{"compound": "baddeleyite-type HfO2", "system": "Ni-for-Hf substitution, charge 0, spin 1, about C1 symmetry, nucleus: O with 1 Ni at 2.18 Å and 2 Hf at 2.21 to 2.25 Å, 2.18 Å from the atom with the most spin", "method": "HSE", "remark": "the ground state is unsure", "oxygen-17 hyperfine interaction tensor eigenvalue closest to zero [MHz]": 9.45, "¹⁷O HFC principal value Aii (second largest in magnitude) [MHz]": 24.8, "principal component of A(¹⁷O) with the largest absolute value [MHz]": -173, "core-polarization contribution to the ¹⁷O isotropic hyperfine coupling constant [MHz]": 59.5}